First-principles data

Q: What does r²SCAN give for monoclinic Al4GeO8 (C2/m)?
A: The shortest bond length from Al to its first coordination sphere is 1.743 Å and the longest Al bond length in the first coordination shell is 1.992 Å.